{"formula": "rhombohedral Ac3O8PuRb3", "sg": "R-3m", "xc": "r2SCAN+U", "formation energy [eV/atom]": -2.95}
{"formula": "monoclinic CsF5Pu", "sg": "C2/c", "xc": "r2SCAN+U", "energy above the hull (EAH) [meV atom⁻¹]": 84, "ρ [g/cm3]": 4.21}
{"formula": "trigonal Ba3Fe2O9W", "sg": "P-3m1", "xc": "r2SCAN+U", "formation energy [eV/atom]": -2.60}
{"formula": "monoclinic O19P2W5", "sg": "P21", "xc": "r2SCAN+U", "magnetization [T]": 0.008, "spin polarization at EF [%]": 18}